| compound | symmetry | case | theory | remark | E_vac − E_VBM [eV] |
|---|---|---|---|---|---|
| Sr2CaI6 | C2/m | sheet, 2 layers | revTPSS | - | 6.9 |
| MgC2 | P42/mnm | (100)-oriented surface, 15.7 Å film | DFT-PBEsol | - | 6.1 |
| SnPtS2Se2 | Cm | sheet, 2 layers | TASK | doubtful | 5.3 |
| Sr2ZnNAs | P21/m | (100)-oriented surface, 13.0 Å film | HSE12s | - | 2.5 |